We ran DFT (r2SCAN) on a self-trapped hole in AgZn3GaS5 [P1] (remark: no self-trapped carrier was found) and found that its polaron self-trapping energy is 0.00 eV.
When a small hole polaron in calcium titanium silicate (CaTiSiO5) [C2/c, monoclinic] is calculated with DFT (r2SCAN), the polaron self-trapping energy is 0.99 eV, the height of the level above the top of the valence band is 2.37 eV, the strain energy of the distorted lattice is 1.38 eV and the hopping activation energy Ea is 0.45 eV.
We ran DFT (r2SCAN) on a self-trapped hole in ZrCoBi [F-43m] (remark: no self-trapped carrier was found) and found that its polaron self-trapping energy is 0.00 eV.
We ran r²SCAN+rVV10 on electron self-trapping in Ba2InSbSe5 [Cmc21, orthorhombic] (remark: By its imaginary polar vibration the perfect crystal would distort at 0 K, and these numbers are for the undistorted form; no self-trapped carrier was found) and found that its polaron self-trapping energy is 0.00 eV.
When a self-trapped electron in SrCaMg2F8 [I-4] is calculated with DFT (r2SCAN) (remark: no self-trapped carrier was found), the polaron self-trapping energy is 0.00 eV.
We ran r²SCAN+rVV10 on a small hole polaron in Li2SnSe3 [Cc, monoclinic] and found that its polaron self-trapping energy is 0.15 eV, its height of the level above the top of the valence band is 1.05 eV, its strain energy of the distorted lattice is 0.90 eV and its hopping activation energy Ea is 0.11 eV.
We ran DFT (r2SCAN) on a small hole polaron in ZnSnP14 [Pnma, orthorhombic] (remark: no self-trapped carrier was found) and found that its polaron self-trapping energy is 0.00 eV.
We ran DFT (r2SCAN) on electron self-trapping in ilmenite-type CuVO3 [R-3, rhombohedral] (remark: no self-trapped carrier was found) and found that its polaron self-trapping energy is 0.00 eV.
We ran DFT (r2SCAN) on a small hole polaron in Rh2O3(II)-type alumina and found that its polaron self-trapping energy is 1.03 eV, its height of the level above the top of the valence band is 2.77 eV and its strain energy of the distorted lattice is 1.74 eV.
When electron self-trapping in CaZr(SO4)3 [R3c, rhombohedral] is calculated with DFT (r2SCAN), the polaron self-trapping energy is 1.07 eV, the trap level below the conduction band edge is 2.26 eV and the strain energy of the distorted lattice is 1.19 eV.
When a small hole polaron in zirconium molybdate (ZrMo2O8) [C2/m, monoclinic] is calculated with r²SCAN+rVV10, the polaron self-trapping energy is 0.69 eV, the height of the level above the top of the valence band is 2.04 eV and the strain energy of the distorted lattice is 1.35 eV.
We ran DFT (r2SCAN) on electron self-trapping in rhombohedral aluminum carbide (remark: no self-trapped carrier was found) and found that its polaron self-trapping energy is 0.00 eV.
We ran DFT (r2SCAN) on electron self-trapping in KAu(IO3)4 [C2, monoclinic] and found that its polaron self-trapping energy is 0.88 eV, its trap level below the conduction band edge is 1.75 eV and its strain energy of the distorted lattice is 0.87 eV.
When a small hole polaron in MgGa2SiN4 [I-42m, tetragonal] is calculated with DFT (r2SCAN), the polaron self-trapping energy is 0.11 eV, the height of the level above the top of the valence band is 0.70 eV and the strain energy of the distorted lattice is 0.59 eV.
We ran DFT (r2SCAN) on electron self-trapping in strontium gallate (SrGa2O4) [P21, monoclinic] (remark: no self-trapped carrier was found) and found that its polaron self-trapping energy is 0.00 eV.
When a small hole polaron in Zn2GeSiN4 [P21, monoclinic] is calculated with DFT (r2SCAN) (remark: no self-trapped carrier was found), the polaron self-trapping energy is 0.00 eV.